Computed values

Within DFT-PBEsol, the Mo$_\text{Hf}$ defect in HfPdSn in No. 186 (substituted fraction x = 1/12) is found to have a N(E) within ~0.4 eV of E$_F$ of 0.351 states/eV per atom.
The Te$_\text{Se}$ defect (site 3 of 3) in Ge$_2$SSe$_3$ in No. 8 (16.7% Te-doped) was studied in r²SCAN+D3(BJ), where its a-axis length equals 11.07 angstrom, its lattice parameter b equals 6.114 angstrom, its lattice parameter c equals 6.263 angstrom, its average distance from the dopant site to its 2 nearest neighbors equals 2.569 angstrom and its lattice volume change on a per-atom basis equals 3.256 %.
The (001) surface plane of A15 iron (film 5.0 angstroms in thickness) was studied in DFT-r2SCAN, where its surface energy equals 2.42 J/m2. In the lab, Fe (phase not stated) shows a mean surface energy of 2 J/m² (high temperature, creep of wires).
The (010) surface plane of VNiSi in No. 62 (film 5.3 angstroms in thickness) was studied in BEEF-vdW (remark: doubtful), where its net magnetic moment μ equals 0.26 μ_B/atom.
The (100) surface plane of Hf$_2$CoGe$_2$ in No. 127 (film 6.2 angstroms in thickness) was studied in DFT-PBEsol, where its N(E) within ~0.2 eV of E$_F$ equals 1.119 states/eV per atom.
Within MS-PBEl, the neutral V$_\text{Ag}$ defect in Rb$_2$AgBr$_3$Cl in No. 38 (pure-element reservoirs, 28-atom supercell) (remark: doubtful: it includes the strain energy of another functional's geometry) is found to have an energy of formation of 1.55 eV.
Within DFT-HSE06, the (11-20) surface of MgPbS2 in R-3m (9.7 Å film) is found to have an electron affinity of 3.31 eV.
Within HSE12s, the neutral Co$_\text{Si}$ defect in CoTi$_2$Si$_2$ in No. 127 (periodic cell with 30 atoms) is found to have a N(E) within ~0.4 eV of E$_F$ of 0.317 states/eV per atom.
Within DFT (LDA), the neutral As$_\text{Sb}$ defect (site 1 of 5) in In$_2$Al$_4$AsSb$_5$ in No. 1 (pure-element reservoirs, 24-atom supercell) (remark: doubtful: it includes the strain energy of another functional's geometry) is found to have an energy of formation of -0.27 eV.
The Ba$_\text{Sr}$ defect in SrPdZnGa in No. 160 (substituted fraction x = 1/8) was studied in DFT-r2SCAN, where its a-axis length equals 4.387 angstrom, its lattice parameter c equals 16.56 angstrom, its average distance from the dopant site to its 11 nearest neighbors equals 3.464 angstrom and its lattice volume change on a per-atom basis equals 1.046 %.
The neutral V$_\text{Al}$ defect (site 1 of 6) in Ir$_3$RhAl$_6$ in No. 156 (periodic cell with 30 atoms) was studied in DFT-HSE06, where its N(E) within ~0.4 eV of E$_F$ equals 0.354 states/eV per atom.
Within MEAM (force field), the (10-10) surface plane of Ti$_2$Al in No. 194 (film 3.9 angstroms in thickness) is found to have a surface energy of 1.56 J/m2.
The neutral N$_\text{i}$ defect in BaAgZn$_2$ in No. 166 (pure-element reservoirs, 32-atom supercell) was studied in DFT-HSE06 (remark: doubtful: it includes the strain energy of another functional's geometry), where its energy of formation equals -0.01 eV.
AlIn3N3As in Pm was studied in vdW-DF-cx, where its N(E) within ~0.4 eV of E$_F$ equals 0.088 states/eV per atom.
Au$_6$Ag$_{15}$Zn$_{11}$Ni in No. 8 was studied in DFT-HSE06, where its N(E) within ~0.4 eV of E$_F$ equals 0.227 states/eV per atom.
The (101) surface plane of LuPb$_2$ in No. 139 (film 14.5 angstroms in thickness) was studied in DFT-PBEsol, where its N(E) within ~0.2 eV of E$_F$ equals 0.803 states/eV per atom.
Within DFT-HSE06, the (11-20) surface plane of CuHfNS in No. 166 (film 5.4 angstroms in thickness) is found to have a calculated electronic band gap of 1.39 eV.
Within DD-r²SCANH, the neutral As$_\text{i}$ defect in Al$_5$As$_3$Se$_3$ in No. 6 (periodic cell with 33 atoms) is found to have a calculated energy gap between occupied and unoccupied states of 1.033 eV, a net magnetic moment of the simulation cell (spin only) of 1 μB and a maximum local spin moment of 0.301 μB.
Within PBEsol+D3(BJ), Sr$_3$Mg$_2$As$_4$ in No. 12 (remark: doubtful: it includes the strain energy of another functional's geometry) is found to have a ΔH$_f$ of -0.99 eV atom⁻¹.
The (110) surface plane of PdNiSb in No. 216 (film 6.2 angstroms in thickness) was studied in WC, where its calculated electronic band gap equals 0.00 eV.
The (10-10) surface plane of Y$_3$NiGa$_3$Si$_2$ in No. 189 (film 11.8 angstroms in thickness) was studied in DFT-r2SCAN, where its calculated electronic band gap equals 0.00 eV.
Within mTASK, Mg5Zn3O8 in Pm is found to have a calculated largest spacing between adjacent energy levels near the Fermi level of 4.406 eV and a calculated energy gap between occupied and unoccupied states of 4.406 eV.
Within RS-DDH, the neutral V$_\text{Se}$ defect in MnBi$_2$Se$_4$ in No. 141 (periodic cell with 28 atoms) is found to have a net magnetic moment of the simulation cell (spin only) of 0.000 μB and a maximum local spin moment of 4.443 μB.
Within DFT-HSE06, a slab model of the (100) surface of CsVS$_3$ (film thickness ~10 Å, plane indexed on the ordered lattice, O replacing the outermost S atoms) is found to have an electron affinity of 3.85 eV.
The Mo$_\text{Ta}$ defect in Ta$_2$O$_5$ (tantalum pentoxide) in No. 65 (8.33% Mo-doped) was studied in DFT-r2SCAN, where its net magnetic moment of the simulation cell (spin only) equals 1 μB.
Within HISS, a 2D form of NiSe$_2$ (nickel diselenide) in No. 164 (1L) (remark: doubtful: this k-mesh is coarse for a metal) is found to have an E$_{vac}$ − E$_{VBM}$ of 5.45 eV.
Within DFT-HSE06, the neutral Pd$_\text{Al}$ defect in Zr$_2$Pd$_2$Cu$_2$GaAl in No. 115 (periodic cell with 32 atoms) is found to have a N(E) within ~0.4 eV of E$_F$ of 0.374 states/eV per atom.
Within DFT-PBEsol, the N$_\text{O}$ defect (site 3 of 4) in TiVO$_4$ in No. 2 (substituted fraction x = 1/24) is found to have a net magnetic moment of the simulation cell (spin only) of 5 μB and a maximum local spin moment of 0.656 μB.
Within DFT (LDA), Sn substituting for As in Sc4PAsSb2 in P2/m (1 in 4) is found to have a N(E) within ~0.4 eV of E$_F$ of 0.281 states/eV per atom.
Zr$_3$TiN$_4$H$_4$ in No. 107 was studied in PET-MAD-S 1.6 (machine-learned potential) (remark: doubtful: the cell and its end members may not have kept one structure), where its excess enthalpy over a mechanical mixture of P4/nmm ZrNH and P4/nmm TiNH equals 9.090 meV per atom.
Within r²SCAN+D3(BJ), the P$_\text{Se}$ defect (site 5 of 7) in V$_2$Sn$_2$SSe$_7$ in No. 8 (7.14% P-doped) is found to have an a-axis length of 24.68 angstrom, a lattice parameter b of 3.592 angstrom, a lattice parameter c of 6.521 angstrom, an average distance from the dopant site to its 3 nearest neighbors of 2.498 angstrom and a lattice volume change on a per-atom basis of 0.059 %.
Within DFT-r2SCAN, Ti$_6$Ga$_2$As in No. 189 is found to have an a-axis length of 7.019 angstrom, a lattice parameter c of 3.447 angstrom, a density of 5.663 g/cc, a nearest-neighbor distance averaged over all atoms of 2.626 angstrom and a smallest interatomic separation of 2.534 angstrom.